PBE gives N3Ti2Zr (No. 139) a density of states within about 0.2 eV of the Fermi level of 0.392 states/eV per atom.
LDA gives HfTe2 (P-3m1) a density of states within about 0.2 eV of the Fermi level of 0.314 states/eV per atom and a mean Fermi velocity of 5.561 10⁵ m/s.
r2SCAN predicts that ordered VGe0.25Sn0.75 (No. 8) has a density of states within about 0.2 eV of the Fermi level of 0.818 states/eV per atom.
PBE gives ordered W0.5Mo0.5N (No. 156) ([11-20] axis strained by +3.6%, remaining dimensions unchanged) a density of states within about 0.2 eV of the Fermi level of 0.379 states/eV per atom, an energy relative to the unstrained cell of 23.89 meV/atom and a uniaxial stress, positive in tension of 19.52 GPa.
PBEsol predicts that N5Nb2Ta2V (No. 12) (at 6 gigapascals) has a density of states within about 0.2 eV of the Fermi level of 0.456 states/eV per atom.
PBE gives silicon carbide (No. 194) a density of states within about 0.2 eV of the Fermi level of 0.107 states/eV per atom.
PBE predicts that rock-salt aluminum antimonide has a density of states within about 0.2 eV of the Fermi level of 0.578 states/eV per atom and a mean Fermi velocity of 8.688 10⁵ m/s.
PBEsol gives ScH2 (Fm-3m) (on the lattice of LuH2) a density of states within about 0.2 eV of the Fermi level of 0.273 states/eV per atom and a mean Fermi velocity of 5.053 10⁵ m/s.
r2SCAN+rVV10 predicts that VPdGe (P4/nmm) has a density of states within about 0.2 eV of the Fermi level of 0.906 states/eV per atom.
PBE gives WC (P63mc) (+1.2% biaxial strain in the (0001) plane) a density of states within about 0.2 eV of the Fermi level of 0.478 states/eV per atom, an energy relative to the unstrained cell of 6.373 meV/atom and a mean in-plane stress, positive in tension of 6.938 GPa.
PBE gives TaAs (P-6m2) (-1.5% biaxial strain in the (0001) plane) a density of states within about 0.2 eV of the Fermi level of 0.127 states/eV per atom, an energy relative to the unstrained cell of 6.056 meV/atom and a mean in-plane stress, positive in tension of -3.646 GPa.
LDA predicts that nickel disilicide (No. 139) has a density of states within about 0.2 eV of the Fermi level of 0.517 states/eV per atom, a mean Fermi velocity of 6.409 10⁵ m/s and an energy relative to the fluorite structure of 404.6 meV/atom.
WC predicts that NiPd (No. 166) has a density of states within about 0.2 eV of the Fermi level of 1.671 states/eV per atom, a mean Fermi velocity of 2.758 10⁵ m/s, a spin polarisation near the Fermi level of -79.54 % and a largest spin moment on one atom of 0.812 μB.
PBEsol predicts that TaVSe5 (Pm) has a density of states within about 0.2 eV of the Fermi level of 0.722 states/eV per atom, a spin polarisation near the Fermi level of 37.67 % and a largest spin moment on one atom of 0.956 μB.
PBE predicts that ClNV (No. 65) has a density of states within about 0.2 eV of the Fermi level of 0.351 states/eV per atom, a spin polarisation near the Fermi level of 64.43 % and a largest spin moment on one atom of 0.753 μB.
AM05 predicts that Cu2AgSn (Fm-3m) (on the lattice of Cu2NiSn) has a density of states within about 0.2 eV of the Fermi level of 0.194 states/eV per atom and a mean Fermi velocity of 13.27 10⁵ m/s.